First-principles data

gaseous InF3(PMe3) (name: trifluoro(trimethylphosphine)indium) was studied in binary-encounter-Bethe (BEB) theory on G0W0 levels//ωB97X-D3(BJ) (remark: not checked against measurements), where its electron energy at the peak of the ionization cross section equals 90 eV.

Within binary-encounter-Bethe (BEB) theory on G0W0 levels//ωB97X-D3(BJ), gaseous AlEtCl2 (name: dichloro(ethyl)aluminium) (remark: not checked against measurements) is found to have an electron energy at the peak of the ionization cross section of 68 eV.

Within binary-encounter-Bethe (BEB) theory on G0W0 levels//ωB97X-D3(BJ), gaseous As(SH) (name: (sulfanyl)arsenic) (remark: not checked against measurements) is found to have an electron energy at the peak of the ionization cross section of 55 eV.

Within binary-encounter-Bethe (BEB) theory on G0W0 levels//ωB97X-D3(BJ), gaseous Ga(acac)3 (name: tris(acetylacetonato)gallium) (remark: not checked against measurements) is found to have an electron energy at the peak of the ionization cross section of 80 eV.

gaseous SbOBr3 (name: tribromooxoantimony) was studied in binary-encounter-Bethe (BEB) theory on G0W0 levels//ωB97X-D3(BJ) (remark: not checked against measurements), where its electron energy at the peak of the ionization cross section equals 66 eV.

Within binary-encounter-Bethe (BEB) theory on G0W0 levels//ωB97X-D3(BJ), gaseous Si(NEt2)(OMe)3 (name: (diethylamino)trimethoxysilane) (remark: not checked against measurements) is found to have an electron energy at the peak of the ionization cross section of 78 eV.

Within binary-encounter-Bethe (BEB) theory on G0W0 levels//ωB97X-D3(BJ), gaseous SiCl2(OH2) (name: aquadichlorosilicon) (remark: not checked against measurements) is found to have an electron energy at the peak of the ionization cross section of 68 eV.

gaseous GeF2(NH2) (name: amidodifluorogermanium) was studied in binary-encounter-Bethe (BEB) theory on G0W0 levels//ωB97X-D3(BJ) (remark: not checked against measurements), where its electron energy at the peak of the ionization cross section equals 92 eV.

gaseous SeHI (name: hydridoiodoselenium) was studied in binary-encounter-Bethe (BEB) theory on G0W0 levels//ωB97X-D3(BJ) (remark: not checked against measurements), where its electron energy at the peak of the ionization cross section equals 54 eV.

gaseous c-C4F8 (name: octafluorocyclobutane) was studied in binary-encounter-Bethe (BEB) theory on G0W0 levels//ωB97X-D3(BJ) (remark: not checked against measurements), where its electron energy at the peak of the ionization cross section equals 118 eV.

gaseous AlMe2(NC4H8) (name: dimethyl(pyrrolidino)aluminium) was studied in binary-encounter-Bethe (BEB) theory on Hartree-Fock orbitals with an ωB97M-V threshold (remark: not checked against measurements), where its electron energy at the peak of the ionization cross section equals 72 eV.

gaseous SnHBr2 (name: dibromohydridotin) was studied in binary-encounter-Bethe (BEB) theory on G0W0 levels//ωB97X-D3(BJ) (remark: not checked against measurements), where its electron energy at the peak of the ionization cross section equals 56 eV.

gaseous MeSH (name: methanethiol) was studied in binary-encounter-Bethe (BEB) theory on G0W0 levels//ωB97X-D3(BJ) (remark: not checked against measurements), where its electron energy at the peak of the ionization cross section equals 66 eV.

gaseous CF3CH2CH3 (name: 1,1,1-trifluoropropane) was studied in binary-encounter-Bethe (BEB) theory on G0W0 levels//ωB97X-D3(BJ) (remark: not checked against measurements), where its electron energy at the peak of the ionization cross section equals 99 eV.

Within binary-encounter-Bethe (BEB) theory on G0W0 levels//ωB97X-D3(BJ), gaseous GeHI3 (name: triiodogermane) (remark: not checked against measurements) is found to have an electron energy at the peak of the ionization cross section of 53 eV.

Within binary-encounter-Bethe (BEB) theory on G0W0 levels//ωB97X-D3(BJ), gaseous GeMe(OH)2 (name: dihydroxo(methyl)germanium) (remark: not checked against measurements) is found to have an electron energy at the peak of the ionization cross section of 78 eV.

gaseous InHBr2 (name: dibromohydridoindium) was studied in binary-encounter-Bethe (BEB) theory on G0W0 levels//ωB97X-D3(BJ) (remark: not checked against measurements), where its electron energy at the peak of the ionization cross section equals 64 eV.

Within binary-encounter-Bethe (BEB) theory on G0W0 levels//ωB97X-D3(BJ), gaseous CHCl (name: chloromethylene) (remark: not checked against measurements; a ground state's spin is unsure) is found to have an electron energy at the peak of the ionization cross section of 70 eV.

Within binary-encounter-Bethe (BEB) theory on G0W0 levels//ωB97X-D3(BJ), gaseous BMe2(NEt2) (name: (diethylamino)dimethylborane) (remark: not checked against measurements) is found to have an electron energy at the peak of the ionization cross section of 72 eV.

Within binary-encounter-Bethe (BEB) theory on G0W0 levels//ωB97X-D3(BJ), gaseous BH(OMe)2 (name: dimethoxyborane) (remark: not checked against measurements) is found to have an electron energy at the peak of the ionization cross section of 83 eV.

gaseous GaCl(OH)2 (name: chlorodihydroxogallium) was studied in binary-encounter-Bethe (BEB) theory on G0W0 levels//ωB97X-D3(BJ) (remark: not checked against measurements), where its electron energy at the peak of the ionization cross section equals 87 eV.

gaseous Mg(OMe)2 (name: dimethoxomagnesium) was studied in binary-encounter-Bethe (BEB) theory on G0W0 levels//ωB97X-D3(BJ) (remark: not checked against measurements), where its electron energy at the peak of the ionization cross section equals 76 eV.

Within binary-encounter-Bethe (BEB) theory on G0W0 levels//ωB97X-D3(BJ), gaseous Sn(OEt)4 (name: tetraethoxotin) (remark: not checked against measurements) is found to have an electron energy at the peak of the ionization cross section of 78 eV.

Within binary-encounter-Bethe (BEB) theory on G0W0 levels//ωB97X-D3(BJ), gaseous CdBr (name: cadmium monobromide) (remark: not checked against measurements) is found to have an electron energy at the peak of the ionization cross section of 62 eV.